Calculated properties

Within HSE, zinc blende indium nitride ((001) biaxial strain, ε∥ = +2.4%, ε⊥ = 0) is found to have a calculated minimum vertical band gap of 0.242 eV. Measurements on unstrained InN (zincblende, F-43m) find a band gap of 0.61 eV (direct).

VRbBr6 (C2/m) was studied in vdW-DF-cx (remark: doubtful: it includes the strain energy of another functional's geometry), where its formation energy from the elements equals -1.17 eV/atom.

Within LAK, Mn2La2O3Se2 (I4/mmm) is found to have a calculated minimum vertical band gap of 1.817 eV.

ordered Cd0.5Zn0.5S0.5Se0.5 (R3m) was studied in Stillinger-Weber (force field) (remark: without LO-TO splitting), where its highest optical phonon frequency at Γ equals 442 1/cm.

Within GGA-PBEsol, Cu5Ag (P4/mmm) (+1.5% strain along [110], no Poisson relaxation) is found to have a density of states N(E) averaged over approximately EF ± 0.2 eV of 0.304 states/eV per atom, an E_strained − E_unstrained of 1.835 meV/atom and a longitudinal stress in uniaxial tension (+) or compression (−) of 3.119 GPa.

Within GGA-PBEsol, PbSn4GeSi2 (Cm) (biaxially strained by +1.5% in the (001) plane) is found to have a calculated VBM–CBM gap of 0.00 eV.

InTa3 (P4/mmm) (+2.4% strain along [001], no Poisson relaxation) was studied in HSE12s, where its density of states N(E) averaged over approximately EF ± 0.2 eV equals 0.440 states/eV per atom and its mean Fermi velocity ⟨vF⟩ equals 4.628 10⁵ m/s.

Within HSE06+D3(BJ), copper selenite (P-1) (under 2 GPa) (remark: not the ground state) is found to have a calculated VBM–CBM gap of 3.01 eV. Measurements on CuSeO3 (phase not stated) at ambient pressure find a band gap of 3.9 eV.

Within r2SCAN+rVV10, TiAg2BeS4 (I-42m) (-2% uniaxial strain parallel to [100]) is found to have a calculated minimum vertical band gap of 1.366 eV.

Within GGA-PBEsol, LuLaMgSiO6 (R3) is found to have a static dielectric constant κ of 20.0.

KGeO6I (P312) (+1.2% uniaxial strain parallel to [1-100]) was studied in optB86b-vdW, where its E_strained − E_unstrained equals 0.842 meV/atom and its longitudinal stress in uniaxial tension (+) or compression (−) equals 1.624 GPa.

ordered Mg0.75Hg0.25Te (P-43m) (under 2 GPa) was studied in GGA-PBEsol, where its calculated VBM–CBM gap equals 1.26 eV.

Within LDA, AlB2-type TiB2 (P6/mmm) is found to have a density of states N(E) averaged over approximately EF ± 0.2 eV of 0.126 states/eV per atom.

Within GAM, γ-TiCu (P4/nmm) (+1.2% biaxial strain in the (100) plane) is found to have a lowest optical phonon frequency at Γ (imaginary shown as negative) of 186.8 1/cm.

Within GGA-PBEsol, zinc-blende BeS (F-43m) is found to have a Tr(κL)/3 at 300 K of 182.2 W/(m K) and a mean κ_lat of the monoisotopic crystal at T = 300 K of 201.8 W/(m K).

Within PET-MAD-S 1.6 (machine-learned potential), CdZnSi2As4 (I-4) (+2% biaxial strain in the (100) plane, other dimensions held) (remark: without LO-TO splitting) is found to have a highest optical phonon frequency at Γ of 366 1/cm.

AlGa2In3P6 (P3m1) was studied in r²SCAN, where its average volume per atom equals 23.0 Å³ per atom.

Within OFR2, Ni5Nb (F-43m) (under 2 GPa) is found to have a density of states N(E) averaged over approximately EF ± 0.2 eV of 0.741 states/eV per atom.

Within HSE06+D3(BJ), In2BiSbTe6 (Cm) is found to have an average volume per atom of 30.4 Å³ per atom.

AlGaIn2Ca (I-4m2) was studied in r2SCAN+SOC, where its density of states N(E) averaged over approximately EF ± 0.2 eV equals 0.221 states/eV per atom.

Ge5Si3 (Cm) (-1% biaxial strain in the (010) plane) was studied in HSE (remark: without LO-TO splitting), where its highest optical phonon frequency at Γ equals 425 1/cm.

Ga4In2NP4As (P1) was studied in MACE-MPA-0+D3(BJ) (machine-learned potential), where its bulk modulus equals 78 GPa.

Zn3SnSeTe3 (R3m) was studied in PET-OMAD-S (machine-learned potential), where its average volume per atom equals 25.6 Å³ per atom.

Zn2BeGe3As6 (C2) was studied in SevenNet-0 (machine-learned potential), where its Voigt–Reuss–Hill shear modulus equals 19.25 GPa, its Young's modulus E in the Hill approximation equals 52.10 GPa, its ν_VRH equals 0.353, its polycrystalline longitudinal sound velocity equals 4.124 km s⁻¹, its polycrystalline transverse sound velocity equals 1.964 km s⁻¹ and its ΘD (elastic) equals 233.4 K.